Calculated properties

[rev-vdW-DF2] MoSe2Te2Ti (space group P-6m2), V_Ti⁰ defect, 24 atoms per supercell: electronic DOS in a window of about ±0.4 eV centered on the Fermi energy = 0.384 states/eV per atom
[PET-OMat-S (machine-learned potential)] ordered In0.5Ga0.5N (space group P3m1), V_In⁰ defect (site 1 of 2), supercell size: 32 atoms, reference: pure elements: defect formation enthalpy ΔHf = 5.82 eV